We ran r2SCAN (VASP) on Sn solute atom at an P lattice site, coherent TB on (111), in InP (indium phosphide) in F$\bar{4}$3m (a rotation twin, charge -1) (remark: not checked against measurements; uncertain by about 0.005 eV from the potential step across the fault) and found that its dopant segregation energy at the site closest to the fault plane, taken from the side of the polar fault with the lower dopant energy, negative values meaning segregation is favored is 0.010 eV and its dopant segregation energy at the most favorable site near the fault, taken from the side of the polar fault with the lower dopant energy, negative values meaning segregation is favored is 0.006 eV. We ran r²SCAN on Fe solute atom at an In lattice site, coherent TB on (111), in InAs (indium arsenide) in F$\bar{4}$3m (a rotation twin, charge 0) (remark: not checked against measurements) and found that its ΔE$_{seg}$ (site adjacent to the fault plane, nearest position, negative = segregation favored) is -0.009 eV and its change in fault energy per 1% of sites, estimated for a dilute random solid solution is -0.2 mJ/m². We ran r²SCAN on Ga on Mo's site at the coherent twin boundary on (112) in Mo in Im-3m (remark: not checked against measurements) and found that its ΔE$_{seg}$ (site adjacent to the fault plane, nearest position, negative = segregation favored) is -0.013 eV and its minimum segregation energy among sites near the fault, negative if attractive is -0.173 eV. When Ti on Nb's site at the coherent twin boundary on (112) in Nb in Im-3m (after sliding sideways from the ideal structure) is calculated with RPBE on r2SCAN geometries (remark: not checked against measurements), the ΔE$_{seg}$ (site adjacent to the fault plane, nearest position, negative = segregation favored) is -0.109 eV. When interstitial H at the prismatic stacking fault on (11-20) in AlN in P63mc (with a shift of 1/2[1-101], charge +1) is calculated with HSE06 on r2SCAN geometries (remark: not checked against measurements), the defect–fault interaction energy at the energetically preferred fault site, negative if attractive is -0.743 eV. When interstitial copper at the (0001) quadruple Shockley stacking fault, (4,4) in Zhdanov notation, in SiC (silicon carbide) in P6$_{3}$mc (4H polytype, Zhdanov numbers counted towards the Si face, charge +1) is calculated with HSE06 on r2SCAN geometries (VASP) (remark: not checked against measurements; uncertain by about 0.01 eV from the potential step across the fault), the ΔE$_{seg}$ (most stable site in or adjacent to the polar fault vs. the side where the guest is lower in energy, < 0 if bound) is 0.051 eV. We ran RPBE on r2SCAN geometries on Pd_W at the unstable stacking fault along the 1/2[1$\bar{1}$1] slip path on (110) in W (tungsten) in Im$\bar{3}$m (remark: not checked against measurements; the reference site may not be converged) and found that its ΔE$_{seg}$ (site adjacent to the fault plane, nearest position, negative = segregation favored) is -1.061 eV. When interstitial lithium atom at an I₁-type stacking fault on (0001) in GaN (gallium nitride) in P6$_{3}$mc (charge +1) is calculated with r²SCAN (remark: not checked against measurements), the minimum segregation energy over sites in the planar fault, for the side of the polar fault on which the defect has the lower energy, negative if bound to the fault is -0.264 eV. When Y_Ru at the (0001) I2 stacking fault in Ru (ruthenium) in P6$_{3}$/mmc is calculated with r²SCAN (remark: not checked against measurements; the reference site may not be converged), the ΔE$_{seg}$ (site adjacent to the fault plane, nearest position, negative = segregation favored) is -1.027 eV. We ran r²SCAN on C interstitial at the (111) intrinsic stacking fault in Ir (iridium) in Fm$\bar{3}$m (remark: not checked against measurements) and found that its defect–fault interaction energy at the energetically preferred fault site, negative if attractive is 0.126 eV and its minimum segregation energy among sites near the fault, negative if attractive is 0.020 eV. We ran HSE06 on r2SCAN geometries on tellurium on the oxygen site at the (10$\bar{1}$0) inversion domain boundary (IDB*) in ZnO (zinc oxide) in P6$_{3}$mc (charge 0) (remark: not checked against measurements) and found that its ΔE$_{seg}$ (site adjacent to the fault plane, nearest position, negative = segregation favored) is 0.093 eV and its minimum segregation energy among sites near the fault, negative if attractive is -0.021 eV. We ran RPBE on r2SCAN geometries on Ca on Ag's site at the top of the slip by 1/6[11-2] on (111) in Ag in Fm-3m (remark: not checked against measurements) and found that its ΔE$_{seg}$ (site adjacent to the fault plane, nearest position, negative = segregation favored) is -0.078 eV. When F in place of one Ni atom 0.7 Å below the Ni-terminated δ-Ni2Si(100) surface (axes b < a < c, F relaxes off the site) is calculated with RPBE on rescaled rev-vdW-DF2 geometries (remark: the same calculation in rev-vdW-DF2 missed its lab check on pure metals), the energy of the impurity at this site relative to the same kind of site 3.8 Å deep (negative means more stable here) is -3.14 eV. When iron replacing copper at the intrinsic stacking fault on the (111) plane in Cu (copper) in Fm$\bar{3}$m is calculated with PBEsol on r2SCAN geometries (remark: not checked against measurements), the ΔE$_{seg}$ (site adjacent to the fault plane, nearest position, negative = segregation favored) is 0.046 eV and the minimum segregation energy among sites near the fault, negative if attractive is -0.004 eV. We ran r²SCAN on copper on an aluminum site at an antiphase domain boundary lying on (112) in NiAl (nickel monoaluminide) in Pm$\bar{3}$m (with a shift of 1/2[11-1]) (remark: not checked against measurements) and found that its ΔE$_{seg}$ (site adjacent to the fault plane, nearest position, negative = segregation favored) is -0.431 eV. When Te solute atom at an Ta lattice site, coherent TB on (112), in Ta (tantalum) in Im$\bar{3}$m (after sliding sideways from the ideal structure) is calculated with PBEsol on r2SCAN geometries (remark: not checked against measurements; the reference site may not be converged), the ΔE$_{seg}$ (site adjacent to the fault plane, nearest position, negative = segregation favored) is -0.172 eV.